Calculated properties

orthorhombic W$_{2}$MoVTe$_{8}$ (Pmm2), Ga-on-W substitution (site 1 of 2), 1 out of 4 by rVV10 → density of electronic states g(E) within roughly 0.4 eV on either side of the Fermi level 0.344 states/eV per atom, spin polarization around the Fermi energy 5.37 %, total magnetic moment per cell 1.323 μ_B, maximum local spin moment 1.058 μ_B
tetragonal HfTe$_{4}$ (110) (P4/mcc), film 18.4 angstroms in thickness by HSE06 → density of electronic states g(E) within roughly 0.2 eV on either side of the Fermi level 0.095 states/eV per atom
orthorhombic CaPtAl (100) (Pnma), film 3.5 angstroms in thickness by PBEsol (remark: doubtful) → density of electronic states g(E) within roughly 0.2 eV on either side of the Fermi level 0.621 states/eV per atom
trigonal IrPd$_{2}$Te$_{6}$ (P$\bar{3}$1m) by r2SCAN → density of electronic states g(E) within roughly 0.4 eV on either side of the Fermi level 0.372 states/eV per atom